First-principles data

SiH4 adsorbed on β-Si3N4(0001) carrying 6.0 Cl atoms and 6.0 NH groups per square nanometre (coverage 0.67 per nm², intact) was studied in HSE06-D3//r2SCAN+rVV10 (remark: not checked against measurements), where its E_ads (negative for stable adsorption) equals -0.20 eV.
Within RPBE//rev-vdW-DF2, CO adsorbed on Mo(110) precovered with 10.7 O per nm² (1.12 nm² cell) (remark: the same calculation in rev-vdW-DF2 missed its lab check on clean surfaces; the layer has a lower arrangement that the search missed) is found to have an adsorption energy (negative values indicate binding) of -1.26 eV and a coverage-induced change in adsorption energy from the clean surface (positive if weaker) of 0.19 eV.
CH3 adsorption on Ru/Si-terminated CsCl-type RuSi(110) was studied in RPBE//rev-vdW-DF2 (remark: the same calculation in rev-vdW-DF2 missed its lab check), where its adsorption energy (negative values indicate binding) equals -1.34 eV and its ΔEf [CH4(g)/H2(g) reference] equals 1.03 eV.
Within r2SCAN+rVV10//rev-vdW-DF2, SiI2 adsorbed on the (110) facet of Mo5Si3 with Si as the terminating layer (remark: the same calculation in rev-vdW-DF2 missed its lab check) is found to have an adsorption energy (negative values indicate binding) of -3.13 eV and a formation energy referenced to gas-phase HI, SiH4 and H2 of -2.94 eV.
Within rev-vdW-DF2, Si2Cl6 adsorbed on the (111) facet of NiSi2 with Si as the terminating layer (remark: this method missed its lab check) is found to have an adsorption energy (negative values indicate binding) of -0.49 eV and a formation energy referenced to gas-phase HCl, SiH4 and H2 of -5.24 eV.
WCl5 adsorbed on F-terminated Si(100)-(2×1) with one F per dimer atom (coverage 0.85 per nm², intact) was studied in r2SCAN+rVV10 (remark: not checked against measurements), where its E_ads (negative for stable adsorption) equals -0.68 eV.
Within RPBE-D3//r2SCAN+rVV10, 1,3-dimethylimidazol-2-ylidene adsorbed on amorphous SiO2 with 2.1 OSiMe3 and 2.1 OH per nm² (coverage 0.69 per nm², intact) (remark: not checked against measurements; distant slab atoms move, so it may depend on the cell's size; one small patch, and a learned potential made the glass; the surface is metastable, as it has a lower form; at best metastable, as a reacted form is lower in r2SCAN+rVV10; a bond of the surface opens) is found to have an E_ads (negative for stable adsorption) of -0.72 eV.
AlH3(NMe3) adsorbed on bare Rh(111) (coverage 1.01 per nm², intact) was studied in r2SCAN+rVV10 (remark: this method missed its lab check; partly dissociated, with a bond stretched by over 18%), where its E_ads (negative for stable adsorption) equals -4.58 eV.
W(110) with adsorbed BCl3 was studied in r2SCAN+rVV10//rev-vdW-DF2 (remark: the same calculation in rev-vdW-DF2 missed its lab check), where its adsorption energy (negative values indicate binding) equals -2.39 eV and its formation energy referenced to gas-phase HCl, BH3 and H2 equals -4.80 eV.
Within rev-vdW-DF2//r2SCAN+rVV10, EtOH adsorbed on bare amorphous InGaZnO4 (coverage 0.86 per nm², intact) (remark: not checked against measurements; one small patch, and a learned potential made the glass) is found to have an E_ads (negative for stable adsorption) of -1.50 eV.
dicobalt hexacarbonyl tert-butylacetylene adsorbed on Si0.5Ge0.5(100)-(2×1), with one H on each dimer atom (coverage 0.41 per nm², intact) was studied in r2SCAN+rVV10 (remark: not checked against measurements; one random arrangement of the alloy), where its E_ads (negative for stable adsorption) equals -0.62 eV.
NH3 adsorbed on clean tetragonal W2N(001) (β-Mo2N type) (coverage 0.68 per nm², intact) was studied in RPBE (remark: the same calculation in r2SCAN+rVV10 missed its lab check; the surface is metastable, as it has a lower form), where its E_ads (negative for stable adsorption) equals -0.96 eV.